Calculated properties

Calculations on Pt2MnZr(100) (I-4m2, no. 119) (d_slab = 5.9 Å) with HSE yield a magnetization M of 1.08 μB per atom.

Calculations on the In_Ge defect in perovskite zinc metagermanate (Pnma, no. 62) (1-in-8 replacement) with HISS yield a theoretical maximum bandgap in the neighbourhood of the Fermi energy of 4.272 eV, a theoretical energy of the lowest unoccupied state relative to the highest occupied state of 0.000 eV, a total spin magnetic moment of the cell of 1 μB and a maximum atom-resolved spin moment of 0.209 μB.

Calculations on SnHgCa(10-10) (P6_3mc, no. 186) (d_slab = 8.3 Å) with r²SCAN yield a work function φ of 4.02 eV.

Calculations on Sn3AuNi(110) (P2_1/c, no. 14) (d_slab = 9.2 Å) with r²SCAN yield a work function φ of 4.22 eV.